Calculated properties

AlN (aluminium nitride), molybdenum dopant on an aluminum site, charge 0, spin 1/2, about Cs symmetry, nucleus: Al with 4 N at 1.87 to 1.91 Å, 2.84 Å from the atom with the most spin, mean of 2 alike | DFT-HSE06 (remark: the ground state is unsure; the isotropic part lacks core polarization) | aluminum-27 A-tensor principal value closest to zero: 16.6 MHz | ²⁷Al principal hyperfine constant Aii (middle in magnitude): 17.9 MHz | largest-magnitude principal component of A(²⁷Al): 19.7 MHz